At the PBEsol level, orthorhombic Na<sub>2</sub>O<sub>2</sub> [Cmce, #64] shows a ΔH<sub>f</sub> of -1.07 eV atom⁻¹. In the lab, Na2O2 (P-62m) shows a formation enthalpy of -510.9 kJ/mol (298 K).
According to r2SCAN+rVV10, tetragonal (N<sub>2</sub>)(N<sub>2</sub>O<sub>4</sub>) [P4<sub>2</sub>/mnm, #136] has a ΔH<sub>f</sub> of -0.17 eV atom⁻¹.